Simulation summary

compound  space group  system  theory  remark  result
trigonal Ta7EuO19  P321  -  r2SCAN  the magnetic order is undecided  max. atomic moment 6.03 Bohr magnetons; μ_0M_s 0.21 T; energetic preference for ferromagnetism over the lowest-lying alternative ordering 0.0 meV per magnetic atom
monoclinic ZrScMgLi3N4  Cm  -  r2SCAN  -  formation enthalpy -1.28 eV per atom
orthorhombic OsAsP  Pmn21  elements: metals  r2SCAN  -  ΔE for the lowest-energy site swap of two unlike atoms 6.13 eV
tetragonal AlGaCu2Te4  I-4  -  r2SCAN  -  high-frequency dielectric constant ε_∞ (r2SCAN) 10.03
trigonal TiZrScAgTe6  P312  -  r2SCAN  -  formation enthalpy -0.92 eV per atom
tetragonal LuZnPO8S  I-4m2  -  r2SCAN+U, scaled to measurement  -  photoluminescence (PL) emission energy of divalent manganese from r2SCAN with a Hubbard U correction 2.59 eV
rhombohedral RbSbO3  R-3  -  PBE0  -  computed direct gap E_g^dir 5.50 eV; calculated density 5.08 g/cm3
monoclinic AgNa2SbO4  P2/c  -  PBEsol  -  shear modulus of elasticity 34 GPa; Young's modulus (Y) 86 GPa
orthorhombic AgTmS2  Pnma  -  HSE06  without spin-orbit coupling  valence band complexity factor N_v*K* from HSE06 1.0; minimum effective mass of holes over all directions at the HSE06 level 0.50 m₀; largest eigenvalue of the HSE06 hole effective mass tensor 1.56 m₀; smallest HSE06-calculated vertical energy distance from the hole band to the next band near the VB edge 0.14 eV; assured hole Fermi surface complexity factor (HSE06) 1.0; assured HSE06 hole DOS effective mass 0.78 m₀
Ba3Nb2O7(O2)  Cm  -  r2SCAN  -  STH binding energy 1.30 eV; self-trapped hole level depth 2.90 eV
monoclinic CaBiO5P(101) surface  P21/c  -  r2SCAN  -  surface energy σ 0.67 J m-2
Sr17In2Sn17O36  Pm  -  HSE06+D3  -  computed band gap including spin-orbit coupling 0.55 eV; calculated density 5.06 g/cm3; energy above the lowest-energy combination of other phases 236 meV atom⁻¹
rhombohedral La2NS  R-3m  -  r2SCAN  -  formation enthalpy -1.97 eV per atom
CoRuP2  P21/m  -  r2SCAN  -  formation enthalpy -0.56 eV per atom
monoclinic Pt2Br3F5  P2/c  -  rev-vdW-DF2  -  net spin moment 0.00 μ_B/atom
trigonal Sc5Zr11HgB30Bi  P3m1  -  r2SCAN  -  calculated density 6.13 g/cm3; energy above the lowest-energy combination of other phases 30 meV atom⁻¹; E_coh 6.62 eV per atom; electronic density of states at the Fermi level N(E_F) 0.19 per eV per atom
rhombohedral TaAgO3  R-3c  -  r2SCAN+U  -  computed E_gap 2.31 eV
Li2H4TeO6  C2/m  (110) surface  r2SCAN+rVV10  -  surface energy σ 0.54 J m-2
monoclinic Sr3CuO6  P21/c  -  r2SCAN+U+rVV10  -  calculated density 4.82 g/cm3
orthorhombic Bi2Ni2CoS2  I212121  -  r2SCAN+rVV10  -  formation enthalpy -0.26 eV per atom
hexagonal Sn3Ag2PtNa3(10-10) surface  P-62m  -  r2SCAN  -  surface energy σ 0.54 J m-2
monoclinic MoGdN3  C2/c  -  r2SCAN  -  net spin moment 0.00 μ_B/atom
ScInO3  Ibca  -  r2SCAN  -  calculated density 5.50 g/cm3; energy above the lowest-energy combination of other phases 35 meV atom⁻¹; E_coh 5.81 eV per atom
tetragonal Zn2Ir5Ta  I4/mmm  -  r2SCAN  -  net spin moment 0.00 μ_B/atom